Computed values

compound & symmetry & case & method & remark & result \\
\hline
diamond cubic Si & Fd-3m & Al on Si's site next to interstitial O, charge +1, C2v symmetry, local vibrational mode: the 2nd highest of 3, an asymmetric Si-Al-Si stretch & RPBE at r2SCAN's lattice & - & harmonic mode frequency ω (64-site supercell, Brillouin zone sampled at one point) 539 cm^-1 \\
aminated monoclinic HfO2(001), with 3.8 bridging NH2 and 3.8 bridging OH per nm² & - & band of the symmetric N-H stretch of NH2 bonded to two Hf (4 modes per cell), 1.1 nm² surface cell & rev-vdW-DF2 & such values missed their lab check in r2SCAN+rVV10 & harmonic vibrational frequency (intensity-weighted average) 3377 cm^-1 \\
Si0.5Ge0.5(100)-(2×1), with one H on each dimer atom & - & band of the symmetric N-C stretch of CH3 bonded to N (mixed with the rock of CH3 bonded to N; 3 modes per cell) at the reacting site after the step Si-H* + Hf(NMe2)4 → Si-Hf(NMe2)3* + HNMe2, 1.2 nm² cell & GGA-PBEsol & one random arrangement of the alloy; the product may have lower forms & harmonic vibrational frequency (intensity-weighted average) 952 cm^-1 \\
bare copper (111) substrate & - & band of the C-C stretch of CH bonded to two C (mixed with the C-C stretch of CH bonded to two C and Cu; the 2nd highest in wavenumber of 3 such; one mode per cell) at the reacting site after the step aniline → NHPh* + H* (aniline dissociates at a bond to H), 0.9 nm² surface cell & rev-vdW-DF2 & such values missed their lab check in r2SCAN+rVV10; the product may have lower forms & ω$_{harm}$ 1337 cm^-1 \\
amorphous SiO2 with 4.1 OH per nm² & - & band of the Si-O stretch of OH bonded to Si (mixed with the motion of the slab's own bonds; the lower in wavenumber of 2 such; one mode per cell) at the reacting site before the step O-H* + O-Hf(C5H5)(NMe2)2* → (O)2Hf(C5H5)(NMe2)* + HNMe2 (earlier: HfCp(NMe2)3 binds at O-H and loses NMe2 as HNMe2), 1.5 nm² cell & GGA-PBEsol & such values missed their lab check in r2SCAN+rVV10; one small patch, and a learned potential made the glass & ω$_{harm}$ 907 cm^-1 \\
diamond-cubic Ge & Fd-3m & interstitial C, at the measured lattice, charge +1, C2v symmetry, local vibrational mode: the 2nd highest of 2 & r²SCAN & - & harmonic vibrational wavenumber 727 cm^-1; harmonic mode frequency ω (64-site supercell, Brillouin zone sampled at one point) 744 cm^-1; vibrational frequency in the harmonic approximation with the defect's C labelled as ¹³C rather than ¹²C 701 cm^-1 \\
hydroxylated α-Al2O3(0001), with 15.3 bridging OH per nm² & - & loss peak (mostly the O-H stretch of weakly hydrogen-bonded OH bonded to two Al) in the infrared difference spectrum (after less before, reacting groups only, field normal to the surface, 20 cm-1 line width) of the step O-HfCl3* + H2O → O-HfCl2(OH)* + HCl (earlier: HfCl4 binds at O-H and loses Cl as HCl), 1.4 nm² cell & r2SCAN+rVV10 & such values missed their lab check in r2SCAN+rVV10; the product may have lower forms & ω$_{harm}$ 3738 cm^-1 \\
β-Si$_3$N$_4$(0001) functionalized with NH$_2$ at 6.0/nm² and NH at 6.0/nm² & - & band of the scissor of NH2 bonded to Si (one mode per cell) at the reacting site before the step N-HfCl3* + NH3 → N-HfCl2(NH2)* + HCl (earlier: HfCl4 binds at N-H and loses Cl as HCl), 1.5 nm² surface cell & rev-vdW-DF2 & such values missed their lab check in r2SCAN+rVV10 & ω$_{harm}$ 1510 cm^-1 \\
bare ruthenium (0001) substrate & - & band of the Ru-S stretch of S bonded to C and three Ru (mixed with the skeletal bend at Ru bonded to 9 Ru and S; skeletal bend at S bonded to C and three Ru; the higher in wavenumber of 2 such; one mode per cell) at the reacting site after the step EtSH → SEt* + H* (EtSH dissociates at a bond to H), 1.0 nm² surface cell & r2SCAN+rVV10 & such values missed their lab check in r2SCAN+rVV10; the product may have lower forms & ω$_{harm}$ 399 cm^-1; harmonic band position after H → D exchange 374 cm^-1 \\
4H-SiC & - & fluorine interstitial next to a fluorine interstitial (F$_{i}$–F$_{i}$), 4H polytype, charge 0, C1 symmetry, local vibrational mode: the 2nd highest of 2, in a phonon gap & r²SCAN & its lab check passed, but had no case like this & harmonic vibrational wavenumber 644 cm^-1 \\
HfZrO$_4$ & Pc, No. 7 & hydrogen interstitial next to a strontium dopant on a hafnium site (H$_{i}$–Sr$_{Hf}$), polar orthorhombic phase, Hf and Zr in alternate (001) planes, charge -3, C1 symmetry, local vibrational mode: the highest of 3 & HSE06 at r2SCAN's lattice & - & harmonic vibrational wavenumber 1463 cm^-1 \\
wurtzite AlN & - & hydrogen interstitial next to a titanium dopant on an aluminum site (H$_{i}$–Ti$_{Al}$), charge 0, Cs symmetry, local vibrational mode: the 2nd highest of 3 & RPBE at r2SCAN's lattice & - & harmonic vibrational wavenumber 1425 cm^-1 \\
gaseous SiFCl⁻ & - & doublet, anion of: chlorofluorosilylene & ωB97X-D3(BJ) & - & harmonic frequency 1 of 3 (lowest to highest) 219 cm^-1; harmonic frequency 2 of 3 (lowest to highest) 377 cm^-1; harmonic frequency 3 of 3 (lowest to highest) 700 cm^-1 \\
InGaZnO4 & P2/m & Mg on Zn's site next to interstitial H, Ga and Zn ordered in rows, charge +1, C1 symmetry, local vibrational mode: the 2nd highest of 3, a bend or wag of H across its bond to O & r²SCAN & - & harmonic vibrational wavenumber 877 cm^-1; harmonic frequency ω with an O atom 0.97 Å away from the defect's H labeled as ¹⁸O instead of ¹⁶O 874 cm^-1 \\
wurtzite GaN & P63mc & B on Ga's site next to Zn on Ga's site, charge -1, C1 symmetry, local vibrational mode: the 2nd highest of 8 & RPBE at r2SCAN's lattice & may lie within the host's longitudinal optical band & harmonic vibrational wavenumber 753 cm^-1 \\
bixbyite In$_2$O$_3$ & - & hydrogen interstitial next to a carbon dopant on an oxygen site (H$_{i}$–C$_{O}$), charge -1, C1 symmetry, local vibrational mode: the 3rd highest of 4, an asymmetric In-C-In stretch & PBEsol at r2SCAN's lattice & its lab check passed, but had no case like this & harmonic vibrational wavenumber 670 cm^-1 \\